Simulation summary

When SrPuIrO6 (P-31c, No. 163) is calculated with r2SCAN+U, the shortest Ir–O bond length is 1.96 Å, the shortest Pu–O bond length is 2.15 Å and the shortest Sr–O bond length is 2.53 Å.

When LiSr4Tl3 (R-3m) is calculated with r2SCAN meta-GGA, the shortest Sr–Tl bond length is 3.46 Å and the shortest Li–Sr bond length is 3.57 Å.

We ran r2SCAN+rVV10 on LaGdH2Cl4 (P-6m2, No. 187) and found that its shortest Gd–H bond length is 2.26 Å, its shortest La–H bond length is 2.26 Å, its shortest Gd–Cl bond length is 2.84 Å and its shortest La–Cl bond length is 2.90 Å.

We ran r2SCAN+rVV10 on C4H14Cl4N2Pd (P21/c, No. 14) and found that its shortest N–H bond length is 1.03 Å, its shortest H–C bond length is 1.09 Å, its shortest H–Cl bond length is 2.19 Å and its shortest Pd–Cl bond length is 2.33 Å.

When Ba3GeCl2 (C2/c, No. 15) is calculated with r2SCAN+rVV10, the shortest Ba–Ge bond length is 3.22 Å and the shortest Ba–Cl bond length is 3.28 Å.

When MnAuZn2 (I4/mmm, No. 139) is calculated with r2SCAN meta-GGA, the shortest Au–Zn bond length is 2.70 Å and the shortest Mn–Zn bond length is 2.70 Å.

We ran r2SCAN meta-GGA on CsK2CoO2 (I4/mmm, No. 139) and found that its shortest Co–O bond length is 1.74 Å, its shortest K–O bond length is 2.72 Å and its shortest Cs–O bond length is 3.13 Å.

When Hf4ZnC3 (P63/mmc) is calculated with r2SCAN meta-GGA, the shortest Hf–C bond length is 2.23 Å and the shortest Hf–Zn bond length is 2.96 Å.